Simulation summary

r2SCAN+rVV10 predicts that BiCuBr (space group R-3m) has a ρ of 7.03 g/cm³, an E<sub>hull</sub> (compound itself excluded from the hull) of 199 meV atom⁻¹ and a cohesive energy of the solid of 2.88 eV atom⁻¹.